initially bare Rh(111), after adsorbing 4.0 I per nm², 0.75 nm² cell
functional: r²SCAN+rVV10
remark: r2SCAN+rVV10's magnetism here may be an artefact; this method missed its lab check on level shifts
work function: 4.40 eV
change in work function from the unmodified surface: -0.84 eV